Relaxed structures from a DFT study of the gas-phase ligand exchange GaF3 + SiCl4 → GaClF2 + SiCl3F

They can include metastable forms and fragments. Learned potentials proposed many of the starting structures.

The products' complex (4 Cl, 3 F, 1 Ga and 1 Si atoms, singlet), relaxed in ωB97X-D3(BJ):
9
pbc="F F F"
Ga 1.675 0.172 0.769
F 0.2 -0.015 -0.807
F 0.437 0.861 1.796
F 1.918 -1.545 0.941
Cl -1.743 -1.488 0.804
Si -1.415 -0.172 -0.657
Cl -2.153 1.641 -0.27
Cl -2.037 -0.856 -2.433
Cl 3.118 1.403 -0.144

The reactants' complex (4 Cl, 3 F, 1 Ga and 1 Si atoms, singlet), relaxed in ωB97X-D3(BJ):
9
pbc="F F F"
Ga 0.057 -0.72 -1.773
F 0.014 -2.399 -2.236
F -1.154 0.363 -2.406
F 1.574 -0.022 -1.254
Cl -0.831 -1.046 0.543
Si -0.056 0.611 1.546
Cl -1.189 0.784 3.196
Cl -0.258 2.201 0.357
Cl 1.843 0.228 2.027
